{"compound": "RbErO₂", "space_group": "R3̄m", "method": "r2SCAN+rVV10", "ρ_calc [g/cm³]": 7.21, "formation energy with respect to competing phases [meV per atom]": -126}
{"compound": "K₂GeSe₃", "space_group": "P1̄", "method": "ensemble Monte Carlo (on r2SCAN's valleys corrected by HSE06)", "remark": "with couplings borrowed from higher states", "electron drift velocity reduction from E_peak to 2E_peak [%]": 10, "peak electron drift velocity [10⁷ cm/s]": 0.38, "electric field to reach 90% of the maximum electron drift velocity [kV/cm]": 410, "μe along the field (Monte Carlo) [cm2/V·s]": 13, "average energy per electron in an electric field of 20 kV/cm [eV]": 0.045, "average electron transit velocity for the first 50 nm traveled in a 20 kV/cm field [10⁷ cm/s]": 0.02}